Within Meep, on r²SCAN with the gap of HSE06, Cu2ZnSiTe4 (space group I-4) is found to have a zone efficiency of a planar lens at 365 nm of 11.2 %.